Computed values

[LDA+U] UO2 (space group Fm-3m) (remark: doubtful): density of states N(E) averaged over approximately E_F ± 0.4 eV = 1.412 states/eV per atom, spin polarization ratio near the Fermi energy = 99.97 %
[mBEEF] SrAg2GaS4, (100) slab, ≈10-Å-thick layer with the outermost S substituted by Te, indices in the ordered crystal's lattice basis: density of states N(E) averaged over approximately E_F ± 0.2 eV = 0.449 states/eV per atom